Calculated properties

Sn$_{3}$GeSi$_{2}$N$_{8}$ (space group Pm, no. 6) was studied in PBEsol, where its minimum first-shell distance around Sn equals 1.982 Å and its maximum first-shell bond length around tin equals 2.085 Å. V2NbTa2C5 (space group Immm) (-1.2% uniaxial strain along [010]) was studied in MACE-MPA-0 (machine-learned potential), where its mean atomic volume equals 10.4 Å3/atom. Within PBEsol, tetragonal perovskite monostrontium ruthenate (space group I4/mcm, no. 140) (-0.8% biaxial strain in the (001) plane) is found to have a lattice constant a of 5.439 Å, a length of lattice vector c of 7.965 Å, a density of 6.673 g/cm^3, an average nearest-neighbor distance ⟨d$_{NN}$⟩ of 2.078 Å, a minimum first-shell distance around Sr of 2.516 Å and a maximum first-shell bond length around strontium of 3.048 Å. In experiments on unstrained SrRuO3 (orthorhombic, Pnma), the density is 6.484 g/cm³. A sheet of BiSbSe3 was studied in HSE06 (remark: doubtful), where its E$_{vac}$ − E$_{CBM}$ equals 4.78 eV. Al$_{5}$P$_{2}$As$_{3}$ (space group R3m, no. 160) was studied in MACE-MPA-0+D3(BJ) (machine-learned potential), where its formation energy from the elements equals -0.48 eV per atom. BeSc$_{2}$P$_{2}$Te (space group P$\bar{6}$m2, no. 187) (on the lattice of BeSc2P2Se) was studied in HSE06, where its computed minimum direct band gap equals 2.119 eV. IrNi$_{3}$Si$_{8}$ (space group P4/mmm, no. 123) was studied in GFN1-xTB (tight binding), where its mean atomic volume equals 15.3 Å3/atom. Within WC, Sn$_{2}$SSe (space group P4/mmm, no. 123) (-0.8% uniaxial strain along [100]) (remark: without LO-TO splitting) is found to have a highest optical phonon frequency at Γ of 100 cm-1. Within WC, LaScAl2O6 (space group Imm2) (+1% uniaxial strain along [001]) is found to have a computed E$_{gap}$ of 3.61 eV. Al5PAs4 (space group I-4) (-4.5% biaxial strain in the (001) plane, other dimensions held) was studied in GFN1-xTB (tight binding), where its lowest zone-center optical phonon frequency (negative if imaginary) equals 76.59 cm-1. Within PBEsol, NiAl2 (space group P-3m1) (-0.8% uniaxial strain along [0001]) (remark: without LO-TO splitting) is found to have a highest optical phonon frequency at Γ of 369 cm-1. Within MACE-MPA-0+D3(BJ) (machine-learned potential), LaLuAl$_{2}$O$_{6}$ (space group P$\bar{3}$m1, no. 164) is found to have a lowest zone-center optical phonon frequency (negative if imaginary) of 85.83 cm-1. HfVO$_{4}$ (space group I$\bar{4}$m2, no. 119) was studied in PBE, where its net magnetic moment μ equals 0.17 μ_B/atom. Pb$_{4}$MgSnTe$_{6}$ (space group P$\bar{3}$m1, no. 164) was studied in PBE (remark: without LO-TO splitting), where its highest optical phonon frequency at Γ equals 191 cm-1. Ga2Al2SbPAs2 (space group Fmm2) was studied in r2SCAN, where its mean atomic volume equals 23.6 Å3/atom. DyYN$_{2}$ (space group P4/mmm, no. 123) was studied in PBEsol, where its N(E) within ~0.2 eV of E$_{F}$ equals 1.350 states/eV per atom, its Fermi velocity averaged over the Fermi surface equals 0.723 10⁵ m/s, its spin polarization near E$_{F}$ equals -96.53 % and its maximum atom-resolved spin moment equals 4.863 μ_B.